{"formula": "InAlPSb", "sg": "R3m", "case": "-2% biaxial strain in the (0001) plane", "xc": "GGA-PBEsol", "average volume per atom [Å3/atom]": 26.4}
{"formula": "WSnS3Se", "sg": "P3m1", "xc": "PBE+D3(BJ)", "average volume per atom [Å3/atom]": 20.2}
{"formula": "TiSiO4", "sg": "Cmmm, #65", "xc": "GGA-PBEsol", "remark": "without LO-TO splitting", "maximum zone-center phonon frequency (no LO-TO splitting) [1/cm]": 849}
{"formula": "ordered CdSe0.5Te0.5", "sg": "P-6m2, #187", "xc": "rSCAN", "electronic DOS in a window of about ±0.2 eV centered on the Fermi energy [states/eV per atom]": 0.098}
{"formula": "Cr3C2N", "sg": "P-62m, #189", "case": "biaxial ε∥ = -0.8%, (0001) plane", "xc": "AM05", "remark": "doubtful", "average volume per atom [Å3/atom]": 7.8}
{"formula": "MoSiC2", "sg": "P3m1, #156", "xc": "PET-MAD-S 1.6 (machine-learned potential)", "remark": "without LO-TO splitting", "maximum zone-center phonon frequency (no LO-TO splitting) [1/cm]": 763}
{"formula": "Al4PAs2Sb", "sg": "Pm, #6", "case": "[001] axis strained uniaxially by +1.6%", "xc": "GFN1-xTB (tight binding)", "strain energy per atom [meV/atom]": 1.321, "uniaxial tensile stress (negative in compression) [GPa]": 1.167}
{"formula": "Pb2Ir3Se2", "sg": "R-3m, #166", "xc": "PW91", "electronic DOS in a window of about ±0.2 eV centered on the Fermi energy [states/eV per atom]": 0.313}